rhombohedral Na2SnB2O6 (R-3, No. 148) by DFT-r2SCAN => average Na Bader charge 0.88 e, average Sn Bader charge 2.66 e, average B Bader charge 2.42 e, average O Bader charge -1.54 e
Ag4IBrCl2 (I-4) by r²SCAN+rVV10 shifted to the HSE06 gap => long-wavelength limit of the optical refractive index n∞ 1.98, electronic contribution to the dielectric constant 3.94, refractive index at 589 nm 2.08, birefringence Δn at long wavelengths 0.027, optical birefringence at 589 nm 0.027, direct optical absorption onset E_onset at 1 μm⁻¹ 2.52 eV
monoclinic AuSr2P2 (C2/m, No. 12) by r²SCAN+rVV10 => Re(ε) at 633 nm 11, imaginary part of the dielectric function at 633 nm 9.3
tetragonal Al5RhLa (P4/mmm, No. 123) by DFT-r2SCAN => shortest Rh–Al bond length 2.55 Å, shortest La–Al bond length 3.08 Å